tetragonal LaIr₂SiAs (P4/nmm, tetragonal) was studied in r2SCAN meta-GGA, where its magnetic moment per atom equals 0.00 μ_B/atom.
Within r2SCAN meta-GGA, hexagonal La₂NiGa₃ (P6/mmm, hexagonal) is found to have a magnetic moment per atom of 0.00 μ_B/atom.
triclinic Cs₈Sb₂O₉ (P1̄, triclinic) was studied in r2SCAN meta-GGA, where its magnetic moment per atom equals 0.00 μ_B/atom.
orthorhombic Tb₂Ni₃Be₃ (Amm2, orthorhombic) was studied in DFT (PBEsol) (remark: 4f moments left out), where its magnetic moment per atom equals 0.00 μ_B/atom.
ThCuPO (P4/nmm) was studied in r2SCAN+rVV10, where its magnetic moment per atom equals 0.00 μ_B/atom.
Within DFT (PBE), cubic CaPd₃ (Pm3̄m, cubic) is found to have a magnetic moment per atom of 0.00 μ_B/atom.
Within r2SCAN+rVV10, Zr5Te4 (I4/m) is found to have a magnetic moment per atom of 0.00 μ_B/atom.
Within r2SCAN+rVV10, monoclinic Cs₃Cu₃Nb₂Te₈ (C2/c, monoclinic) is found to have a magnetic moment per atom of 0.00 μ_B/atom.
Within DFT-LDA, cubic MgPt₂ (Fd3̄m, cubic) is found to have a magnetic moment per atom of 0.00 μ_B/atom.
Within r2SCAN+rVV10, tetragonal La₅Ni₆Si₆ (I4/mmm, tetragonal) is found to have a magnetic moment per atom of 0.00 μ_B/atom.
tetragonal SmTmBC₂ (I4mm, tetragonal) was studied in r2SCAN meta-GGA (remark: 4f moments left out), where its magnetic moment per atom equals 0.00 μ_B/atom.
Within r2SCAN+rVV10, orthorhombic KCl₃ (Pnma, orthorhombic) is found to have a magnetic moment per atom of 0.00 μ_B/atom.
tetragonal V₃Pt (P4/mmm, tetragonal) was studied in DFT (PBE), where its magnetic moment per atom equals 0.00 μ_B/atom.
Within DFT (PBEsol), Nb5AuSb2 (P-4m2) is found to have a magnetic moment per atom of 0.00 μ_B/atom.
orthorhombic Tb₅Ni₂In (Cmmm, orthorhombic) was studied in r2SCAN meta-GGA (remark: 4f moments left out), where its magnetic moment per atom equals 0.00 μ_B/atom.
Within r2SCAN meta-GGA, orthorhombic SmLu₂Pd₂ (Cmmm, orthorhombic) (remark: 4f moments left out) is found to have a magnetic moment per atom of 0.00 μ_B/atom.